transition-state theory on r2SCAN+rVV10 run on a-SiC:H with 42 at.% H (modeled as Si40C44H60), reaction Si-H + H2O → Si-OH + H2 of one molecule with one Si-H bond, attack at Si with bonds of 1.49 Å to H and 1.85, 1.93 and 1.97 Å to C, leaving H attached to 1 Si, at one 1.49 Å bond selected for a low-energy TS (remark: not checked against measurements; the glass is a bond-switching model; no tunnelling or back reaction) finished: lg A at 25 °C (prefactor A in s⁻¹, incl. ZPVE contribution) = 14.3, log10 of the reaction rate constant k in s⁻¹ at 400 °C, starting from the molecular precursor state beside the bond = 2.3, log₁₀ k_eff (effective rate per bond in s⁻¹, equilibrium with 1 bar gas, 400 °C) = -3.2, lg A at 400 °C (prefactor A in s⁻¹, incl. ZPVE contribution) = 13.1, log10 of the reaction rate constant k in s⁻¹ at 900 °C, starting from the molecular precursor state beside the bond = 6.5, log₁₀ k_eff (effective rate per bond in s⁻¹, equilibrium with 1 bar gas, 900 °C) = 0.6
PBEsol ΔSCF on r2SCAN geometries run on monoclinic HfO2, In_Hf–H_i, charge 0, atom: In with 7 O at 2.09 to 2.38 Å, part of the defect (remark: such values missed their lab check, which had only other elements) finished: In 3d XPS chemical shift vs. In on the Hf site (q = -1) = 0.37 eV
r²SCAN run on monoclinic (P21/c) Hf0.5Zr0.5O2 with Ni on 6.25% of the cation sites and compensating vacancies on 3.12% of the O sites, stress-free, one quasi-random Hf15Zr15Ni2O62 cell (remark: not checked against measurements) finished: calculated energy band gap (counting any defect levels) = 2.2 eV
r²SCAN run on wurtzite ZnO with Se on 4.17% of the anion sites, stress-free, Zn48O46Se2 cell (remark: not checked against measurements) finished: v_L along c at constant D = 6.39 km s⁻¹
ωB97M-V//ωB97X-D3(BJ) run on gaseous C6H5Cl, name: chlorobenzene finished: E(cation, optimized) − E(cation, neutral geometry) = -0.20 eV
a collision-limit estimate on ωB97M-V//PBE0-D3(BJ) run on gas-phase reaction [InH2(OEt)]2 → 2 InH2(OEt) (remark: not checked against measurements) finished: upper limit of log10 k∞ (k∞ in s⁻¹) at 200 °C = -3.3, upper limit of log10 k∞ (k∞ in s⁻¹) at 300 °C = 0.8, upper limit of log10 k∞ (k∞ in s⁻¹) at 400 °C = 3.7
transition-state theory on r2SCAN-D4//PBE0-D3(BJ) run on gas-phase reaction WF4 + H2 → WHF3 + HF (remark: not checked against measurements; the saddle lies below the separated products; the products need a change of spin; oxidative addition wasn't searched) finished: log10 of the pseudo-first-order rate constant in s⁻¹ at 100 Pa of co-reactant and 200 °C = -8.9, log10 of the pseudo-first-order rate constant in s⁻¹ at 100 Pa of co-reactant and 300 °C = -6.6, log10 of the pseudo-first-order rate constant in s⁻¹ at 100 Pa of co-reactant and 400 °C = -5.0
PBEsol run on cubic In2O3, argon interstitial migration, path: the lowest for long-range travel, charge 0 (remark: not checked against measurements) finished: migration energy = 2.45 eV, activation volume for migration (positive when the barrier increases with pressure) = 1.4 Å3, rate of change of the diffusion barrier with equibiaxial tensile strain in the (001) plane, lowest value over orientations = -115 meV/%, strain derivative of the migration barrier for biaxial strain in the (001) plane (tensile positive), maximum over orientations = 76 meV/%, minimum strain derivative of the migration barrier over orientations, uniaxial stress along [110] (tensile strain positive) = -66 meV/%, upper limit over orientations of the slope of hopping barrier versus tensile strain, uniaxial loading along [110] = 105 meV/%
a collision-limit estimate on r2SCAN-D4//PBE0-D3(BJ) run on gas-phase reaction GeH2Et2 → GeHEt2 + H (remark: not checked against measurements) finished: upper limit of log10 k∞ (k∞ in s⁻¹) at 200 °C = -20.8, upper limit of log10 k∞ (k∞ in s⁻¹) at 300 °C = -14.2, upper limit of log10 k∞ (k∞ in s⁻¹) at 400 °C = -9.5
r²SCAN run on amorphous 3:1:1 indium-gallium-zinc oxide, O atom (bonded to 1 In, 1 Ga and 1 Zn; 3.91 Å from the defect) at interstitial H (charge -1; as a hydroxyl; nearest metals In at 2.5 Å, Zn at 2.7 Å, In at 2.7 Å, In at 2.8 Å and In at 3.1 Å) (remark: such values missed their lab check; a learned potential made the glass; it may ionize in a larger cell; metals trap two of the electrons, and in HSE06 such forms are almost never as stable as charge +1; includes a lasting rearrangement of the glass) finished: ¹⁷O quadrupole coupling constant (C_Q) = 4.29 MHz, EFG tensor asymmetry = 0.39
optB88-vdW//rev-vdW-DF2 run on reaction Ir(cod)* → Ir(cyclo[CH2CH2CHCHCH2CHCHCH])* + H* on Al/Ir-terminated IrAl(110), cod: 1,5-cyclooctadiene (remark: this method puts whole depositions too far uphill) finished: reaction energy relative to isolated adsorbed species, without coadsorbate interactions = 0.21 eV
r2SCAN+rVV10 run on Si(100) (2×1) dimer surface, one OH and one H per dimer, OH on the same-side atom of successive dimers, reaction O-H* + O-SiH2Cl* → (O)2SiH2* + HCl (later ligand exchange; following O-H* + SiH2Cl2 → O-SiH2Cl* + HCl; the grafted Si is bonded to one O of the surface), A = 1.18 nm² per surface cell finished: bond distance of the new Si-O bond in the product state = 1.64 angstrom
r2SCAN with semicore states run on a-InGaZnO4 at a low density of 5.53 g/cm³, O atom (bonded to 2 Ga and 1 Zn at 1.86 to 1.96 Å), sample 6, generated by quenching, no defect introduced (remark: such values missed their lab check; a learned potential made the glass) finished: ¹⁷O quadrupole coupling constant (C_Q) = 6.18 MHz
a collision-limit estimate on PBE0-D3(BJ) run on gas-phase reaction Pb(NEtMe)4 → Pb(NEtMe)3 + NEtMe (remark: not checked against measurements; at the collision or kT/h limit) finished: upper limit of log10 k∞ (k∞ in s⁻¹) at 300 °C = 13.1, upper limit of log10 k∞ (k∞ in s⁻¹) at 400 °C = 13.1
r2SCAN+rVV10 run on one Au atom on free-standing nanoporous graphene with a pore made by removing one carbon hexagon, its 6 rim atoms replaced by O, where the adatom comes to rest finished: net Bader charge of Au = -0.13 e, Hirshfeld magnetic moment of Au = 0.54 Bohr magnetons, total spin magnetic moment = 1 Bohr magnetons, shortest Au–C interatomic distance = 2.19 angstrom
binary-encounter-Bethe (BEB) theory on Hartree-Fock orbitals with an ωB97M-V threshold run on gaseous C6H5F, name: fluorobenzene (remark: not checked against measurements) finished: total electron ionization cross section at 70 eV = 12.5 Å², total electron ionization cross section at 100 eV = 12.5 Å², total electron ionization cross section at 200 eV = 10.2 Å², total electron ionization cross section at 500 eV = 6.14 Å², total electron ionization cross section at 1000 eV = 3.77 Å²
HSE06 on r2SCAN geometries run on a-InGaO (In:Ga = 3:1), O atom (bonded to 2 In and 1 Ga; 3.56 Å from the defect) at an O vacancy holding one H (charge +1; as H on metal; the missing O was bonded to 4 In; nearest metals In at 2.1 Å, In at 2.2 Å, In at 2.3 Å, In at 3.0 Å and Ga at 3.3 Å) (remark: such values missed their lab check; a learned potential made the glass) finished: ¹⁷O quadrupole coupling constant (C_Q) = 4.92 MHz
B2GP-PLYP-D3(BJ)//ωB97X-D3(BJ) run on V⁻ + O channel of DEA to gaseous VO (remark: not checked against measurements) finished: thermochemical onset at 0 K = 6.11 eV
r2SCAN on r2SCAN+rVV10 geometries run on O-precovered Ru(0001) (0.25 ML, hcp sites, 2×2), Cl atom (in ClHSi; bonded to Si, and to Ru of the surface) of reacted SiH3Cl (split into ClHSi (on O and Ru) and 2 × H (on Ru)), θ = 0.99 nm⁻² (remark: other products may be lower) finished: initial-state Bader charge of Cl (no core hole) = -0.66 e, Bader charge of Cl with the core hole (hole charge included) = -0.06 e, core-hole-induced increase in the adsorbate's Bader electron count (overestimates CT) = 0.60
r2SCAN+rVV10 run on α-quartz SiO2(0001) slab terminated with 9.7 fluorine atoms per nm², etch step (*O)2SiF2 + COF2(g) → (*O)SiF3 + *OCOF (COF2 breaking the Si-O back bond), simulation cell of 1.44 nm² (remark: this method missed its lab check on barriers) finished: activation barrier relative to the adsorbed reactants = 2.14 eV, ΔE_TS vs. isolated reactants = 1.85 eV, back-reaction barrier = 1.40 eV, largest energy rise from any state to a later one on the reaction profile (overall barrier) = 2.14 eV
TASK run on Ge_db (back-bonded to three O) near the interface of a nitrided GeO2 film on a Ge(001) substrate, within non-crystalline GeO2, 5.1 Å from interface no. 1 (remark: one site in one model; shallow levels aren't counted) finished: stable charge state at the Ge VBM = 0.00 e, stable charge q with the Fermi energy at the bottom of the Ge conduction band = -1 e
harmonic transition-state theory on optB88-vdW//rev-vdW-DF2 run on surface reaction CH3C(CH3)OH_ads → CH3C(CH3)O_ads + H_ads on single-crystal Rh(111) (remark: the same calculation in rev-vdW-DF2 missed its lab check on barriers) finished: log10 of the forward rate coefficient in s⁻¹ at 200 °C = 7.2, log10 of the forward rate coefficient in s⁻¹ at 300 °C = 8.2, log10 of the forward rate coefficient in s⁻¹ at 400 °C = 9.0, log10 of the site-normalized backward rate constant in s⁻¹ at unit coverages, 300 °C = 5.0
ωB97M-V//ωB97X-D3(BJ) run on gas-phase dissociation ZnEt2(NHMe2)⁺ → ZnEt(NHMe2)⁺ + C2H5 (remark: not checked against measurements) finished: ΔE_diss(0 K) = 0.56 eV
PBE0-D3(BJ)//ωB97X-D3(BJ) run on ligand-exchange pathway from Al(CH3)2Cl + Zn(C2H5)2 to Al(C2H5)(CH3)Cl + Zn(C2H5)(CH3) in the gas phase (remark: not checked against measurements) finished: Δ_rH(298 K) = -3.5 kJ mol⁻¹